Simulation summary

Task: estimate the DFT-r2SCAN result for ordered ZnPbAs1.5P0.5 (C2, no. 5).
Answer: near-Fermi-level density of states (DOS, window half-width ≈ 0.2 eV) 0.021 states/eV per atom

Task: estimate the DFT-PBEsol result for Mn2MoN (P-6m2, no. 187).
Answer: near-Fermi-level density of states (DOS, window half-width ≈ 0.2 eV) 0.925 states/eV per atom, avg. Fermi velocity v_F 2.327 10⁵ m/s, near-E_F spin polarization -5.39 % and highest spin moment of any atom 0.280 Bohr magnetons

Task: estimate the DFT-r2SCAN result for Al4NiPt2 (C2/m, no. 12).
Answer: near-Fermi-level density of states (DOS, window half-width ≈ 0.2 eV) 0.351 states/eV per atom

Q: What does BEEF-vdW give for IrRu9 (P-6m2, no. 187)?
A: The near-Fermi-level density of states (DOS, window half-width ≈ 0.2 eV) is 0.881 states/eV per atom.

Q: What does rev-vdW-DF2 give for Pt3Se4Te2 (Cm, no. 8) (under 3 GPa)?
A: The near-Fermi-level density of states (DOS, window half-width ≈ 0.2 eV) is 0.345 states/eV per atom.

Task: estimate the DFT-r2SCAN result for MgZr4InC2 (P-6m2).
Answer: near-Fermi-level density of states (DOS, window half-width ≈ 0.2 eV) 0.556 states/eV per atom

Task: estimate the vdW-DF2 result for CdGeNSr2 (P21/m, no. 11) (fixed Sr2ZnGeN cell).
Answer: near-Fermi-level density of states (DOS, window half-width ≈ 0.2 eV) 0.420 states/eV per atom

Task: estimate the rMS-RPBEl result for Au2SnBi (Pmmn) (remark: doubtful: the average over energy may be far from the value at the Fermi level itself, and can even change the other way).
Answer: near-Fermi-level density of states (DOS, window half-width ≈ 0.2 eV) 0.426 states/eV per atom

Q: What does DFT-PBEsol give for RhTa (Cmmm, no. 65) (remark: doubtful: the average over energy may be far from the value at the Fermi level itself, and can even change the other way)?
A: The near-Fermi-level density of states (DOS, window half-width ≈ 0.2 eV) is 0.820 states/eV per atom.

Task: estimate the DFT (LDA) result for BMo2 (I4/mcm, no. 140) (fixed Mn2B cell).
Answer: near-Fermi-level density of states (DOS, window half-width ≈ 0.2 eV) 0.452 states/eV per atom

Task: estimate the rev-vdW-DF2 result for ordered Ga2S2Te0.5Se0.5 (Cm, no. 8).
Answer: near-Fermi-level density of states (DOS, window half-width ≈ 0.2 eV) 0.184 states/eV per atom

Task: estimate the LDA (VWN) result for Al3Cu2Pt (P-3m1, no. 164).
Answer: near-Fermi-level density of states (DOS, window half-width ≈ 0.2 eV) 0.239 states/eV per atom

Task: estimate the DFT-PBEsol result for BaBi2Sn (Cmcm, no. 63) ((100) in-plane biaxial strain of +1%).
Answer: near-Fermi-level density of states (DOS, window half-width ≈ 0.2 eV) 0.455 states/eV per atom, E_strain 0.831 meV per atom and half-trace of the in-plane stress tensor (compression negative) 0.480 GPa

Task: estimate the HSE12s result for C5HfTi3W (R3m, no. 160).
Answer: near-Fermi-level density of states (DOS, window half-width ≈ 0.2 eV) 0.152 states/eV per atom

Experimentally, unstrained Co2Np (Laves phase, Fd-3m) has an ordered moment of 0.5 μB (polycrystal, for Np, 5 K, field-induced ferromagnetic state above 25 kOe, neutron diffraction).
Task: estimate the DFT (LDA) result for Co2Np (Fd-3m, no. 227) (biaxially strained by +2.25% in the (001) plane, cell otherwise fixed).
Answer: near-Fermi-level density of states (DOS, window half-width ≈ 0.2 eV) 2.017 states/eV per atom, near-E_F spin polarization 54.89 % and highest spin moment of any atom 2.154 Bohr magnetons

Q: What does DFT (LDA) give for Sc3ZnO (Cmcm)?
A: The near-Fermi-level density of states (DOS, window half-width ≈ 0.2 eV) is 0.625 states/eV per atom.

Task: estimate the r2SCAN-L result for Ti3GaC (Pm-3m) (+3% biaxial strain in the (001) plane).
Answer: near-Fermi-level density of states (DOS, window half-width ≈ 0.2 eV) 0.723 states/eV per atom, E_strain 25.88 meV per atom and half-trace of the in-plane stress tensor (compression negative) 9.605 GPa

Task: estimate the r2SCAN+rVV10 result for CoGa3Ti4 (P4/mmm, no. 123).
Answer: near-Fermi-level density of states (DOS, window half-width ≈ 0.2 eV) 0.774 states/eV per atom

Q: What does DFT-r2SCAN give for Co2MnPb (Fm-3m, no. 225) (uniaxial strain ε = +0.75% along [001])?
A: The near-Fermi-level density of states (DOS, window half-width ≈ 0.2 eV) is 0.664 states/eV per atom, the avg. Fermi velocity v_F is 3.892 10⁵ m/s, the near-E_F spin polarization is -26.78 %, the highest spin moment of any atom is 3.595 Bohr magnetons, the E_strain is 0.291 meV per atom and the σ_uniaxial (tensile > 0) is 0.874 GPa.

Task: estimate the DFT-r2SCAN result for Hf2Rh2Zn (P4/mbm, no. 127).
Answer: near-Fermi-level density of states (DOS, window half-width ≈ 0.2 eV) 0.754 states/eV per atom

Q: What does DFT-r2SCAN give for Ta4VWMn2 (P4/mmm) (+2% biaxial strain in the (001) plane)?
A: The near-Fermi-level density of states (DOS, window half-width ≈ 0.2 eV) is 0.721 states/eV per atom, the E_strain is 16.49 meV per atom and the half-trace of the in-plane stress tensor (compression negative) is 8.056 GPa.

Q: What does DFT (LDA) give for RhPt4Ag3 (P3m1)?
A: The near-Fermi-level density of states (DOS, window half-width ≈ 0.2 eV) is 1.290 states/eV per atom and the highest spin moment of any atom is 0.001 Bohr magnetons.

Task: estimate the DFT-r2SCAN result for ordered Mg1.5Zn0.5Au (Cmmm, no. 65) (uniaxial strain ε = -2% along [010]) (remark: doubtful: the k-mesh, or the interpolation on it, may be too coarse).
Answer: near-Fermi-level density of states (DOS, window half-width ≈ 0.2 eV) 0.246 states/eV per atom

Task: estimate the BLYP result for OY2 (P-3m1, no. 164) (fixed Sc2O cell).
Answer: near-Fermi-level density of states (DOS, window half-width ≈ 0.2 eV) 0.912 states/eV per atom and avg. Fermi velocity v_F 2.374 10⁵ m/s

Q: What does DFT-PBEsol give for In4Ni (I41/amd, no. 141) (fixed AuIn4 cell)?
A: The near-Fermi-level density of states (DOS, window half-width ≈ 0.2 eV) is 0.488 states/eV per atom.

Task: estimate the DFT-HSE06 result for Al4Co2CuIr (R-3m, no. 166).
Answer: near-Fermi-level density of states (DOS, window half-width ≈ 0.2 eV) 0.479 states/eV per atom

Task: estimate the r2SCAN+D3(BJ)+SOC result for TaTi4W5 (P4/mmm, no. 123).
Answer: near-Fermi-level density of states (DOS, window half-width ≈ 0.2 eV) 1.440 states/eV per atom

Q: What does DFT-PBEsol give for ordered InAs0.25Sb0.75 (R3m, no. 160)?
A: The near-Fermi-level density of states (DOS, window half-width ≈ 0.2 eV) is 0.047 states/eV per atom.

Q: What does WC give for AlSr2Zn3 (P-6m2, no. 187) (biaxially strained by +2% in the (11-20) plane, cell otherwise fixed)?
A: The near-Fermi-level density of states (DOS, window half-width ≈ 0.2 eV) is 0.646 states/eV per atom.

Task: estimate the WC result for AgAuGa4La2 (Amm2, no. 38).
Answer: near-Fermi-level density of states (DOS, window half-width ≈ 0.2 eV) 0.396 states/eV per atom

Task: estimate the r2SCAN+rVV10 result for MoRe2Se2Te4 (P3m1, no. 156).
Answer: near-Fermi-level density of states (DOS, window half-width ≈ 0.2 eV) 0.394 states/eV per atom, near-E_F spin polarization 69.57 % and highest spin moment of any atom 1.028 Bohr magnetons

Q: What does DFT-HSE06 give for Rh3NiAl6 (Amm2) (at 4 GPa)?
A: The near-Fermi-level density of states (DOS, window half-width ≈ 0.2 eV) is 0.343 states/eV per atom.